First-principles data

SrPd<sub>3</sub>O<sub>4</sub> [#223], after r2SCAN structural relaxation
functional: LAK
remark: it has a gap, or nearly one, in some functional, so may be no metal
mean Fermi velocity: 1.97 ×10⁵ m/s

gas-phase AuCl⁺ production via e⁻ + AuCl(CO) → AuCl⁺ + CO + 2e⁻
functional: PBE0-D3(BJ)//ωB97X-D3(BJ)
remark: not checked against measurements
thermochemical threshold energy at 0 K: 12.73 eV

disordered RuO<sub>2</sub> layer on Ru(0001), with 3.8 OH per nm² (a model of ruthenium's native oxide), reaction O-H* + WF6 → O-WF5* + HF, 1.57 nm² periodic slab model
functional: optB88-vdW//r2SCAN+rVV10
remark: r2SCAN+rVV10 missed its lab check on barriers; a lower path may exist; includes a rearrangement of the surface; its electronic state is in doubt; one patch of a glass that a learned potential made
activation barrier (from the adsorbed state): 0.83 eV

orthorhombic antipolar ZrO<sub>2</sub> (space group No. 61, Pbca) containing calcium on 3.12% of its cation sites and charge-balancing oxygen vacancies on 1.56% of its O sites, lattice-matched to the polar phase's (111) plane under +2% biaxial strain, own minimum-energy orientation, cation disorder from a single Zr<sub>31</sub>CaO<sub>63</sub> SQS
functional: HSE06 on r2SCAN+rVV10 geometries
remark: not checked against measurements
energy relative to the polar Pca21 film: 5.9 meV per formula unit

polar orthorhombic zirconium dioxide, substitutional Mo impurity at the Zr site (Mo<sub>Zr</sub>)
functional: DD-RSH-CAM
remark: a charge may not be stable
emission width at 300 K (electron capture at charge +1): 0.71 eV

clean platinum (111) surface, reaction [C2H4O]H* + MoO2Cl2 → [C2H4O]MoO2Cl* + HCl at a full inhibitor layer of ethanol (bound by EtOH → C2H5O* + ½ H2; 4.2 per nm²), cell footprint 1.67 nm², gas pressure set to 10 Pa
functional: transition-state theory on r2SCAN+rVV10
remark: not checked against measurements; an unconfirmed saddle; the reference layer relaxed to a lower form; with estimated vibrations
Arrhenius activation energy of the reaction from the adsorbed state (400 °C): 0.52 eV
log10 of the prefactor of the reaction from the adsorbed state in s⁻¹ (400 °C): 13.2
log10 of the rate constant of the reaction from the adsorbed state in s⁻¹ (400 °C): 9.3
log10 of the reverse rate constant in s⁻¹ (400 °C): 11.6
log10 of the reaction probability per collision (400 °C): -3.0

normal-density SiO<sub>2</sub> continuous random network generated by bond switching, reaction Si-O + HF → Si-F + H-O of one molecule with one Si-O bond, for cleavage of one 1.64 Å bond selected for a low transition-state energy, where the attacked Si has 4 O neighbors and the departing O has 2 Si neighbors, with an Si–O–Si angle of 129°
functional: rev-vdW-DF2 on r2SCAN+rVV10 geometries
remark: the same calculation in r2SCAN+rVV10 missed its lab check on reaction energies; the glass is a bond-switching model
reaction energy (from the free gas and the empty glass, negative if favourable): -0.20 eV

β-Si3N4 [P63/m], Cr on Si's site, charge -1, spin 3/2, about Cs symmetry, nucleus: Si with 4 N at 1.66 to 1.74 Å, 2.97 Å from the atom with the most spin, mean of 2 alike
functional: HSE06 hybrid DFT
remark: the isotropic part lacks core polarization
principal ²⁹Si hyperfine value (smallest in size): -5.44 MHz
principal ²⁹Si hyperfine value (middle in size): -6.42 MHz
principal ²⁹Si hyperfine value (largest in size): -7.25 MHz

Ti replacing Co at the Σ11 (113)[1-10] STGB in fluorite-structure CoSi<sub>2</sub>, one segregated atom for every 0.94 nm² of boundary
functional: r2SCAN meta-GGA
remark: not checked against measurements; the host has moments that may be an artifact; the fracture surfaces are metastable
Rice-Wang change in the work of separation per solute atom (negative if embrittling) (solute left where the cleavage finds it): -0.67 eV
change in the work of separation per area (solute left where the cleavage finds it): -0.11 J/m²
free-surface segregation energy from a substitutional site in bulk CoSi2 (negative if bound) (solute left where the cleavage finds it): -2.00 eV

wurtzite-type AlN with magnesium substituted on 6.25% and tungsten on 2.08% of the cation sites, zero stress, one Al<sub>44</sub>Mg<sub>3</sub>WN<sub>48</sub> special quasirandom structure (SQS)
functional: HSE06 hybrid DFT
longitudinal sound speed along c at open circuit: 10.26 km/s

the gas-phase reaction TaF4(NEt2) → TaF4 + NEt2
functional: a collision-limit estimate on ωB97M(2)//PBE0-D3(BJ)
remark: not checked against measurements
log10 of an upper bound on the high-pressure rate constant in s⁻¹ (200 °C): -20.8
log10 of an upper bound on the high-pressure rate constant in s⁻¹ (300 °C): -13.7
log10 of an upper bound on the high-pressure rate constant in s⁻¹ (400 °C): -8.7

(Be, Ta) co-doped TiO<sub>2</sub> in the α-PbO<sub>2</sub> structure (1 Be and 2 Ta on Ti sites per 16 f.u.), space group P1, fully optimized lattice, most stable atomic arrangement found
functional: r2SCAN+rVV10
remark: not checked against measurements; the α-PbO2-type cell is partly reconstructed; the α-PbO2-type cell's phonons weren't tested
mean bond length of Ti: 1.937 Å
effective coordination number of Ti: 5.4
mean bond length of Be: 1.651 Å
effective coordination number of Be: 3.7
mean bond length of Ta: 1.968 Å
effective coordination number of Ta: 5.7

clean molybdenum (110) surface, reaction Mo(NtBu)2(NMe2)2 → Mo(NtBu)(NMe2)2* + NtBu* (Mo(NtBu)2(NMe2)2 = bis(tert-butylimido)bis(dimethylamido)molybdenum), cell footprint 1.54 nm², gas pressure set to 10 Pa
functional: transition-state theory on r2SCAN+rVV10
remark: this method missed its lab check on sticking probabilities
Arrhenius activation energy of the reaction from the adsorbed state (250 °C): 0.48 eV
log10 of the prefactor of the reaction from the adsorbed state in s⁻¹ (250 °C): 13.8
log10 of the rate constant of the reaction from the adsorbed state in s⁻¹ (250 °C): 9.2
log10 of the reverse rate constant in s⁻¹ (250 °C): 0.2
log10 of the reaction probability per collision (250 °C): 0.0

single Ta atom on S-deficient freestanding monolayer 1T-SnS<sub>2</sub>, with a closest pair of S atoms removed from the top and bottom surfaces, adsorption configuration, supercell of 46 atoms excluding the adatom
functional: HSE06+rVV10 on r2SCAN+rVV10 geometries
highest filled level relative to the vacuum (on the atom's side): -5.77 eV
lowest empty level relative to the vacuum (on the atom's side): -5.08 eV

amorphous indium gallium zinc oxide with an atomic ratio of In:Ga:Zn = 5:1:6, O atom (bonded to 1 Ga and 3 Zn at 1.83 to 2.15 Å), defect-free, melt-quenched sample 3
functional: r2SCAN meta-GGA
remark: such values missed their lab check; a learned potential made the glass
quadrupole coupling C_Q of ¹⁷O: -2.56 MHz
field-gradient asymmetry η: 0.51

(001)-oriented polar orthorhombic Hf<sub>0.5</sub>Zr<sub>0.5</sub>O<sub>2</sub> (space group Pca2_1) between short-circuited (110)-oriented molybdenum electrodes, single-domain ordered alloy film of 8 cation planes at a biaxial strain of +1%, atomically sharp contacts to bcc molybdenum strained to match it, polarization with respect to the cubic fluorite phase
functional: LDA on r2SCAN+rVV10 geometries
remark: the same calculation in r2SCAN+rVV10 missed its lab check; includes any change in the interface's bonding
change in the electron barrier on polarization switching (pointing away from the electrode minus toward it): 0.34 eV

LaRhSi3 [I4mm], r2SCAN structure
functional: PBEsol + Boltzmann transport with a constant relaxation time
remark: the same calculation in r2SCAN missed its lab check on Hall coefficients for a constant mean free path
ordinary weak-field Hall coefficient at 295 K (negative if electron-like) (field along a): 1.15 ×10⁻¹⁰ m³/C
ordinary weak-field Hall coefficient at 295 K (negative if electron-like) (field along c): 4.80 ×10⁻¹⁰ m³/C
ordinary weak-field Hall coefficient at 295 K (negative if electron-like) (averaged over directions): 2.37 ×10⁻¹⁰ m³/C

bcc W(110) / FeB-type TiSi(010) junction, stacking from bottom to top, 9:2 coincidence cell, strain ≤ 2.5%, close-packed rows rotated by 4° from one crystal to the next
functional: r2SCAN meta-GGA
remark: an idealized interface
net Bader charge per area of the lower W: -0.8 e/nm²
net Bader charge per area of the upper TiSi: 0.8 e/nm²

gas-phase dissociation ZnMe(NHMe) → ZnMe + NHMe
functional: CCSD(T)//ωB97X-D3(BJ)
remark: not checked against measurements
bond dissociation energy at 0 K: 3.42 eV

reaction Ta(N(CH3)2)5(NH2)* → Ta(N(CH3)2)5* + NH2* on N-terminated ε-TaN(10-11)
functional: rev-vdW-DF2
Ta-N distance in the transition state (breaking bond): 3.41 Å
magnitude of the transition state's imaginary frequency (rigid slab): 75 cm-1
net Bader charge on the adsorbate in the transition state: -0.74 e
zero-point correction to the forward barrier: -0.02 eV

gas-phase dissociation PdMe2⁻ → PdMe⁻ + CH3
functional: ωB97M-V//ωB97X-D3(BJ)
remark: not checked against measurements
dissociation energy at 0 K: 1.98 eV

reaction H2* + F* → HF* + H* on Mo/Si-terminated tetragonal MoSi2(110)
functional: harmonic transition-state theory on RPBE//rev-vdW-DF2
log10 of the forward rate constant in s⁻¹ (200 °C, per site at unit coverages): 1.2
log10 of the forward rate constant in s⁻¹ (300 °C, per site at unit coverages): 3.1
log10 of the forward rate constant in s⁻¹ (400 °C, per site at unit coverages): 4.4
log10 of the backward rate constant in s⁻¹ (300 °C, per site at unit coverages): 11.2

HZO [#7], Si interstitial migration, an ordered alloy, path: the lowest for long-range travel along one line, charge +4
functional: HSE06 hybrid DFT
remark: not checked against measurements
migration barrier: 2.22 eV

antifluorite dirhodium phosphide, after r2SCAN structural relaxation
functional: r2SCAN meta-GGA
product ρλ of resistivity and mean free path (constant mean free path): 9.60 ×10⁻¹⁶ Ω m²

NaPd3Si2 [Imm2], r2SCAN structure, axes c < a < b
functional: LAK
ballistic conductance per area (across the (111) plane): 0.242 ×10¹⁵ S/m²

reaction Al(N(CH3)3)* → Al* + N(CH3)3* on Rh(111) precovered with 9.9 AlCl per nm², periodic surface cell of 1.01 square nanometres
functional: RPBE//rev-vdW-DF2
remark: the layer rearranges into a higher form than its reference, and a lower one may exist; the saddle has no imaginary mode on a rigid slab; the surface itself rearranges
reverse activation barrier from the separately adsorbed products: 1.05 eV

O vacancy with added N near the amorphous HfO<sub>2</sub>/amorphous In<sub>3</sub>GaZn<sub>2</sub>O<sub>8</sub> interface, at a depth of 6.4 Å in amorphous In<sub>3</sub>GaZn<sub>2</sub>O<sub>8</sub> from interface 1
functional: HISS
remark: one site in one model; a lower structure may be missing; not checked against measurements
binding energy (positive if bound) relative to a free N atom (Fermi level at the CBM of amorphous In3GaZn2O8): 3.64 eV

InGaZnO<sub>4</sub> quenched into the amorphous state at 3 K ps⁻¹, In atom (bonded to 6 O at 2.09 to 2.34 Å), defect-free, melt-quenched sample 5
functional: r2SCAN with semicore states
remark: such values missed their lab check, which had only other elements; a learned potential made the glass; the sign means little, as η is near 1
quadrupole coupling C_Q of ¹¹⁵In: 117 MHz

gaseous YH2⁻, singlet, anion of: yttrium dihydride
functional: r2SCAN-D4//ωB97X-D3(BJ)
electronic energy of the triplet relative to the singlet: 0.26 eV

wurtzite gallium nitride, substitutional Mo impurity at the Ga site (Mo<sub>Ga</sub>), most stable configuration of each charge state
functional: HSE06 hybrid DFT
remark: not checked against measurements
relaxation volume (charge +1, Fermi level at the valence band top): 4.7 Å³
relaxation volume (charge +1, Fermi level at the conduction band bottom): 10.8 Å³
slope of the formation energy with tensile biaxial strain in the (001) plane (charge +1, Fermi level at the valence band top): -143 meV/%
slope of the formation energy with tensile strain under uniaxial stress along [100] (charge +1, Fermi level at the valence band top): -48 meV/%

TiSi<sub>2</sub>(001) (Strukturbericht C54, clean surface), Cl atom (in AlCl3; bonded to Al, and to Ti of the surface; one of 3 alike) of reacted AlCl3 (inserted into a surface bond), adsorbate coverage of 0.64 per nm²
functional: RPBE ΔSCF on r2SCAN+rVV10 geometries
remark: not checked against measurements; the thin slab distorts; the surface is metastable, as it has a lower form; other products may be lower
core-level Cl 2p3/2 binding-energy shift (relative to Cl bonded to Al in gaseous AlCl3, after adding the adsorbate-free surface's work function): -3.38 eV

a free-standing (101) film of 8 cation layers cut from polar orthorhombic (Pca21) HfO2, polar axis c, with 1 × (O replaced by N on the positive face and H⁺ added on the negative face) per 36 Å² cell
functional: r2SCAN+rVV10
remark: not checked against measurements
change from the bulk in the spacing between cation layers 7 and 8 (counted from the polarization's positive face): -10.9 %